[r²SCAN+rVV10] OH-terminated amorphous SiO2 (4.1 OH nm⁻²), band of the symmetric C-H stretch of CH3 bonded to Si (2 modes per cell) at the reacting site after the step O-H* + O-SiMe2(NMe2)* → (O)2SiMe2* + HNMe2 (earlier: SiMe2(NMe2)2 binds at O-H and loses NMe2 as HNMe2), supercell cross-section 1.5 nm² (remark: such values missed their lab check in r2SCAN+rVV10; one small patch, and a learned potential made the glass; the product may have lower forms): harmonic wave number of the lowest-energy mode in the band = 3017 cm⁻¹, highest harmonic frequency in the band = 3024 cm⁻¹